| Crystal | Symmetry | System | Method | Minimum P-Ni distance [Å] | Minimum P-Si distance [Å] |
|---|---|---|---|---|---|
| nickel monosilicide (NiSi) | Pnma | P$_\text{i}$, another low site, P takes a site of Ni and pushes that atom out, P next to 3 Ni and 4 Si, host Ni displaced off the lattice sites, 0.54 Å from the nearest ideal Ni site | DFT-r2SCAN | 2.14 | 2.22 |